Simulation summary

1. slab model of the orthorhombic Pca21 HfO₂ (101) surface (free-standing, 8 cation layers), polar axis c, at -3% biaxial strain, bare, faces named by its polarization as cut: r2SCAN+rVV10 (remark: not checked against measurements; the film left that phase as it relaxed, and what it became depends on the search) cation sublattice layer spacing L7–L8 (L1 at the positive face of the polarization P) 1.849 Å
2. non-crystalline Si₃N₄ with 4.3 surface NH₂ and 4.3 surface NH per square nanometer, reaction N-[C4H8O]* + Ru(EtCp)(dmpd) → N-Ru(EtCp)* + [C4H8O]dmpd* (Ru(EtCp)(dmpd) = (2,4-dimethylpentadienyl)(ethylcyclopentadienyl)ruthenium) at a full inhibitor layer of butanal (bound by butanal → C4H8O*; 0.9 per nm²), 1.16 nm² cell: rev-vdW-DF2//r2SCAN+rVV10 (remark: not checked against measurements; crowded by its periodic images; from a constrained structure, not a true saddle; its edge-sharing tetrahedra may be unusually reactive; one patch of a glass that a learned potential made; the slab has a lower form) Ea from the adsorbed state 6.30 eV
3. wurtzite GaN with Mg on 8.33% of the cation sites and Zr on 8.33% of the cation sites, (0001) film at -2% biaxial strain, one quasi-random Ga40Mg4Zr4N48 cell, single domain: r2SCAN+rVV10 (remark: not checked against measurements) C11 347 GPa, C12 161 GPa, C13 116 GPa, C33 362 GPa, C44 77 GPa
4. bare Mo(110), MoCl5 adsorbed on a full inhibitor layer of imidazole (bound by imidazole → C3H3N2* + ½ H2; 5.9 per nm²), less one molecule per cell,, 1.54 nm² cell, gas at 10 Pa: transition-state theory on optB88-vdW//r2SCAN+rVV10 (remark: not checked against measurements; each molecule is taken to wait as the bound ion; the adsorbed precursor is ionized, so this holds only at about one per cell; with estimated vibrations) log10 of the equilibrium fractional coverage by the intact molecule at 400 °C, ignoring reactions 0.0
5. zirconium oxide (P4₂/nmc), Ce_Zr defect: HSE06 hybrid DFT (remark: not checked against measurements) emission linewidth at 300 K for hole capture by the -1 charge state 0.68 eV
6. gas-phase ion-pair dissociation e⁻ + SO₂I₂ → SOI₂⁺ (rearranged) + O⁻ + e⁻: B2GP-PLYP-D3(BJ)//ωB97X-D3(BJ) (remark: not checked against measurements) Eth (thermochemical, 0 K) 11.71 eV
7. hydroxylated alpha-phase Al₂O₃ (0001) with 15.3 × 10¹⁴ bridging OH groups per cm², adsorbed product of the step O-H* + (O)2Hf(NEtMe)2* → (O)3Hf(NEtMe)* + HNEtMe (earlier: Hf(NEtMe)4 binds at O-H and loses NEtMe as HNEtMe, then the grafted group loses NEtMe as HNEtMe to another O-H), coverage 0.73 per nm²: r2SCAN on r2SCAN+rVV10 geometries (remark: the product may have lower forms) adsorption-induced vacuum level shift ΔE_vac (relative to the surface without adsorbate) 0.35 eV
8. acetic acid adsorbed on bare W(110), coverage 0.88 per nm², reacted: split into C2H4O (on W) and O (on W), 1 C-O bond opened: r2SCAN+rVV10 (remark: this method missed its lab check; other products may be lower) reactive adsorption energy relative to the gas-phase molecule (negative = exothermic) -3.25 eV
9. Al3Sc, B step (close-packed, with a triangular microfacet) on the (111) surface, L12 structure, unreconstructed, one layer high, from the vicinal (221) surface with terraces 8.3 Å wide, lowest-energy edge termination in PBEsol at midway chemical potentials, whose least coordinated atom is Sc with 7 neighbours, with 0.33 more Sc atoms per period than the crystal and its terraces would have, for the Al atom with 7 neighbours within 3.46 Å: DFT (PBEsol) outward displacement from the bulk position normal to the vicinal surface 0.05 Å, average change from bulk in the lengths of bonds to neighboring atoms -0.3 %
10. Ru(0001)-p(2×2)-O (θ = 1/4, hcp sites), C atom (in C4H12N2Si; bonded to 3 H and N; C-N 1.48 Å; one of 2 alike) of reacted SiH2(NMe2)2 (split into C4H12N2Si (on O and Ru) and 2 × H (on Ru)), coverage 0.99 per nm²: r2SCAN on r2SCAN+rVV10 geometries (remark: other products may be lower) Q_Bader of C (ground state) 0.29 e, C Bader charge (core-hole state, incl. hole charge) -0.79 e, gain in QTAIM electron population of the adsorbate due to the core hole (exaggerates the charge transfer) 0.46
11. clean RuAl(110), surface Al atom (bonded to 6 Ru and 3 Al, and to O of the adsorbate; level with the adsorbate-free surface's top heavy atom) beside adsorbed atomic O, coverage 1.00 per nm²: r2SCAN on r2SCAN+rVV10 geometries Q_Bader of Al (ground state) 2.02 e, Al Bader charge (core-hole state, incl. hole charge) 0.94 e
12. Cl–Si(100)(2×1) with one Si–Cl bond per dimer atom, reacted CF3COOH (inserted into a surface Si-Si bond), coverage 0.85 per nm²: r2SCAN on r2SCAN+rVV10 geometries (remark: other products may be lower) adsorption-induced vacuum level shift ΔE_vac (relative to the surface without adsorbate) -0.10 eV
13. wurtzite Ga₀.₇₅Sc₀.₂₅N doped with 8.33% Y on the cation sites, stress-free, one quasi-random Ga32Sc12Y4N48 cell: HSE06 hybrid DFT (remark: not checked against measurements) open-circuit LA velocity along c, vL^D 6.99 km/s
14. amorphous SiO2 with 4.1 OH per nm², reaction [C2H3O2]* + AlMe2(OiPr) → Me* + [C2H3O2]AlMe(OiPr) (AlMe2(OiPr) = isopropoxodimethylaluminium) at a full inhibitor layer of acetic acid (bound by AcOH + OH* → C2H3O2* + H2O; 3.4 per nm²), less one molecule per cell,, 1.45 nm² cell, gas at 10 Pa: transition-state theory on optB88-vdW//r2SCAN+rVV10 (remark: not checked against measurements; a higher saddle may lie on the way; an unconfirmed saddle; one patch of a glass that a learned potential made; the slab has a lower form; with estimated vibrations) log10 of the net rate per site in s⁻¹ at 150 °C, ignoring competing reactions -5.5, log10 of the net rate per site in s⁻¹ at 250 °C, ignoring competing reactions -4.1, log10 of the net rate per site in s⁻¹ at 350 °C, ignoring competing reactions -3.9
15. Σ37 (610)[001] symmetric tilt grain boundary in rock-salt TiN: r2SCAN meta-GGA (remark: not checked against measurements; the work of separation may be too high; may not be converged) work of separation 1.44 J m⁻²
16. CaF2 (Fm-3m), La on Ca's site, in its lowest form at each charge: HSE06 hybrid DFT (remark: the supercell may bias an open shell's anisotropy; not checked against measurements) minimum dE_f/dε over defect orientations for biaxial tensile strain in the (001) plane, charge state 0 -127 meV/%, (dE_f/dε_∥)_max over orientations, (001) biaxial strain, tension positive, q = 0 -86 meV/%, strain derivative of the defect formation energy for uniaxial stress along [110] (tensile strain positive), charge state 0, minimum over defect orientations -33 meV/%, strain derivative of the defect formation energy for uniaxial stress along [110] (tensile strain positive), charge state 0, maximum over defect orientations -22 meV/%